Simulation summary

Compound; Symmetry; System; Theory; Formation enthalpy [eV]
orthorhombic Ca6Pt5; Immm; neutral calcium vacancy defect (Vac_Ca), Ca-rich chemical potentials; DFT-r2SCAN; 2.38
SiPN3; P21; neutral Si vacancy, Si-rich; r2SCAN+rVV10; 9.39
cubic ordered Cd0.75Zn0.25Se; P-43m; neutral selenium vacancy defect (Vac_Se), Se-rich chemical potentials; r2SCAN+rVV10; 2.75
Ca2ZrO4; Pbam; neutral O vacancy, O-rich; DFT-r2SCAN; 7.01
InTaSe2; P-6m2; neutral In vacancy, In-rich; r2SCAN+rVV10; 0.24
monoclinic Pb4Bi2Se7; C2/m; neutral bismuth vacancy defect (Vac_Bi), Bi-rich chemical potentials; r2SCAN+rVV10; 1.88
monoclinic ScHf6N; C2/c; neutral scandium vacancy defect (Vac_Sc), Sc-rich chemical potentials; DFT-r2SCAN; 3.10
monoclinic Y2MgBe2Si2O10; P21/c; neutral oxygen vacancy defect (Vac_O), O-rich chemical potentials; DFT-r2SCAN; 6.11
ZnTiN2; P3m1; neutral N vacancy, N-rich; DFT-r2SCAN; 1.68
HfNb5C4; C2/m; neutral C vacancy, C-rich; DFT-r2SCAN; 1.81
wurtzite-derived orthorhombic ZnSnN2; Pna21; neutral nitrogen vacancy defect (Vac_N), N-rich chemical potentials; r2SCAN+rVV10; 0.95
cubic Bi3Al5O12; Ia-3d; neutral oxygen vacancy defect (Vac_O), O-rich chemical potentials; DFT-r2SCAN; 5.68